Computed values

| Crystal | Space group | Method | ε∞ (r2SCAN) |
|---|---|---|---|
| strontium dialuminate | No. 15 | r2SCAN | 2.66 |
| AgZn₂AlO₄ | No. 121 | r2SCAN | 4.17 |